Calculated properties

At the r²SCAN level, monoclinic H4MnO2Br2 (C2/m) (under uniaxial strain of +3% in the [010] direction) (remark: not the ground state; doubtful) shows a hole mass (harmonic mean over directions) of 1.684 m_e.

At the PBEsol level, rhombohedral YGaN2 (R-3m) shows a hole mass (harmonic mean over directions) of 0.678 m_e, a shear modulus (Hill average) of 45.55 GPa, a Young's modulus (Hill average) of 126.3 GPa, an elastic constant C11 of 319.9 GPa and an elastic constant C12 of 146.0 GPa.

At the LDA level, trigonal ordered Ga0.75Al0.25As (P3m1) (at a pressure of 1 GPa) shows a hole mass (harmonic mean over directions) of 0.139 m_e.

According to PBE, orthorhombic SnSi2O6 (C222) (using the GeSi2O6 cell parameters) (remark: doubtful) has a hole mass (harmonic mean over directions) of 2.135 m_e.

According to PBEsol, MgZn5O6 (P3m1) (+2% biaxial strain in the (0001) plane) has a hole mass (harmonic mean over directions) of 0.571 m_e, an energy relative to the unstrained cell of 5.933 meV/atom and a mean in-plane stress, positive in tension of 4.039 GPa.

According to PW91, cubic Li3PbGaTe4 (P-43m) (remark: doubtful) has a hole mass (harmonic mean over directions) of 0.512 m_e.

According to PBEsol, trigonal InAl2P2Sb (P3m1) has a hole mass (harmonic mean over directions) of 0.216 m_e, a shear modulus (Hill average) of 33.82 GPa, a Young's modulus (Hill average) of 86.71 GPa, an elastic constant C11 of 117.5 GPa and an elastic constant C12 of 42.97 GPa.

At the PBEsol level, a sheet of Ge5SiP6 (+4.8% biaxial strain in its plane) shows a hole mass (harmonic mean over directions) of 1.122 m_e, an energy relative to the unstrained cell of 41.09 meV/atom and a mean in-plane stress, positive in tension of 3.979 N/m.

At the PBEsol level, half-Heusler TiNiSi shows a hole mass (harmonic mean over directions) of 1.139 m_e, a shear modulus (Hill average) of 100.1 GPa, a Young's modulus (Hill average) of 251.2 GPa, an elastic constant C11 of 288.4 GPa and an elastic constant C12 of 111.5 GPa.

At the LDA level, monoclinic Al5InSb4As2 (Cm) shows a hole mass (harmonic mean over directions) of 0.192 m_e.

At the PBEsol level, CdS (P63mc) (on the lattice of CdSe) shows a hole mass (harmonic mean over directions) of 0.290 m_e. In the lab, unstrained CdS (P63mc) shows a hole mass of 0.8 m_e (300 K).

According to PBEsol, tetragonal ordered Sn0.1Si0.4Ge0.5 (I-4) (under uniaxial strain of +0.5% in the [001] direction) has a hole mass (harmonic mean over directions) of 0.124 m_e, an energy relative to the unstrained cell of 0.159 meV/atom and a uniaxial stress, positive in tension of 0.488 GPa.